First-principles data

Cu₄CrSe₄ in I4̄2m
functional: DFT (r2SCAN)
field gradient Vzz (Cr): -0.05 ×10²¹ V/m²
field gradient's asymmetry (Cr): 0.00
quadrupole coupling size (Cr): 0.172 MHz
highest NQR line (Cr): 0.086 MHz
field gradient Vzz (Se): 4.53 ×10²¹ V/m²
field gradient's asymmetry (Se): 0.17